Computed values

KInSn$_{2}$Se$_{6}$ in No. 1 | r2SCAN+rVV10 | calculated density 4.64 g/cm^3 | decomposition energy ΔE$_{d}$ (compound minus competing phases) 27 meV per atom | cohesive energy (E$_{coh}$) 3.35 eV atom⁻¹
LaAcCl$_{6}$ in No. 11 | r2SCAN+rVV10 | calculated density 4.37 g/cm^3 | decomposition energy ΔE$_{d}$ (compound minus competing phases) 4 meV per atom | cohesive energy (E$_{coh}$) 4.90 eV atom⁻¹
Y$_{3}$Fe$_{2}$O$_{3}$(BO$_{3}$)$_{3}$ in No. 146 | r2SCAN+U | calculated density 4.30 g/cm^3 | decomposition energy ΔE$_{d}$ (compound minus competing phases) 100 meV per atom
LaIrAl$_{2}$ in No. 63 | r2SCAN meta-GGA | calculated density 7.64 g/cm^3 | cohesive energy (E$_{coh}$) 5.43 eV atom⁻¹ | Fermi-level density of states 0.707 per eV per atom
K$_{5}$CoO$_{2}$Te in No. 123 | r2SCAN+rVV10 | calculated density 2.71 g/cm^3 | decomposition energy ΔE$_{d}$ (compound minus competing phases) -38 meV per atom | cohesive energy (E$_{coh}$) 3.24 eV atom⁻¹
Mn$_{2}$F$_{7}$ in No. 2 | r2SCAN+rVV10 | calculated density 3.84 g/cm^3 | decomposition energy ΔE$_{d}$ (compound minus competing phases) -8 meV per atom | cohesive energy (E$_{coh}$) 4.18 eV atom⁻¹
NaCaCrF6 in P312 | r2SCAN+U | calculated density 3.17 g/cm^3 | decomposition energy ΔE$_{d}$ (compound minus competing phases) 7 meV per atom
ZrSeS in P-3m1 | r2SCAN+rVV10 | calculated density 4.62 g/cm^3 | decomposition energy ΔE$_{d}$ (compound minus competing phases) 0 meV per atom | cohesive energy (E$_{coh}$) 5.60 eV atom⁻¹